{"compound": "InP (110) with an AgInS₂ (101) overlayer", "method": "r²SCAN+rVV10 with HSE06 band edges", "valence offset (film less substrate) [eV]": -0.250, "conduction offset (film less substrate) [eV]": -0.179}
{"compound": "Lu₂WO₆ (001) with a BaF₂ (110) overlayer", "method": "r²SCAN+rVV10 with HSE06 band edges", "valence offset (film less substrate) [eV]": -2.35, "conduction offset (film less substrate) [eV]": 1.74}
{"compound": "ZnCN₂ (100) with a BeAl₂O₄ (100) overlayer", "method": "r²SCAN+rVV10 with HSE06 band edges", "valence offset (film less substrate) [eV]": 0.168, "conduction offset (film less substrate) [eV]": 3.65}
{"compound": "Ge (100) with a BaWO₄ (001) overlayer", "method": "r²SCAN+rVV10 with HSE06 band edges", "valence offset (film less substrate) [eV]": -4.80, "conduction offset (film less substrate) [eV]": 0.740}
{"compound": "AgScSe₂ (101̄0) with a MgBr₂ (0001) overlayer", "method": "r²SCAN+rVV10 with HSE06 band edges", "valence offset (film less substrate) [eV]": -2.25, "conduction offset (film less substrate) [eV]": 1.86}
{"compound": "Bi₂Al₄O₉ (100) with an InP (110) overlayer", "method": "r²SCAN+rVV10 with HSE06 band edges", "valence offset (film less substrate) [eV]": 1.84, "conduction offset (film less substrate) [eV]": -0.637}
{"compound": "CdGeAs₂ (100) with a MgO (100) overlayer", "method": "r²SCAN+rVV10 with HSE06 band edges", "valence offset (film less substrate) [eV]": -2.99, "conduction offset (film less substrate) [eV]": 3.25}
{"compound": "NaInS₂ (101̄4) with a BiOCl (001) overlayer", "method": "r²SCAN+rVV10 with HSE06 band edges", "valence offset (film less substrate) [eV]": -1.99, "conduction offset (film less substrate) [eV]": -1.43}